DFT results

At the HSE06 + SOC level, the interface of gallium nitride with Al0.6875In0.3125N, strained to GaN (10−10) (remark: this method failed a lab check: barrier for holes) shows an E_v(GaN) - E_v(Al0.6875In0.3125N) of 0.204 eV. According to r2SCAN + SOC, electron transport in Ba3ScTe5 [P63/mcm] (remark: The undoped crystal's own electrons and holes change the coefficient by 10 μV/K or more up to 10²¹ per cm³ at 300 K, up to 10²¹ at 600 K and up to 10²¹ at 900 K, and the second set's often at heavier doping and lower temperature too. Those values, of which some even have their sign reversed, hang on the overlap, and on giving electrons and holes the same relaxation time. r2SCAN can close a real gap. HSE06 gives these bands no gap) has a S at carrier concentration 1e+18 cm⁻³ and T = 600 K of -1 uV/K and a S at carrier concentration 1e+20 cm⁻³ and T = 600 K of 0 uV/K.